{"formula": "interstitial O near the interface of SiO2 on Si0.5Ge0.5(001) strained to Si", "case": "1.9 Å into the amorphous SiO2 from interface 1, bonded to 2 Si at charge 0", "xc": "TASK", "remark": "one site in one model; shallow levels aren't counted", "sole stable charge state within the Si0.5Ge0.5 band gap [e]": 0.00}